Computed values

- trigonal GaAlSeS (P3m1, No. 156), (0001) in-plane biaxial strain of -1.2%: PBE+D3(BJ) energy relative to the unstrained cell 2.763 meV/atom, mean in-plane stress, positive in tension -1.550 GPa
- tetragonal LaPd2As2 (I4/mmm, No. 139), under biaxial strain of +4.5% in the (001) plane, other dimensions fixed: PET-MAD-S 1.6 (machine-learned potential) energy relative to the unstrained cell 49.79 meV/atom, mean in-plane stress, positive in tension 8.573 GPa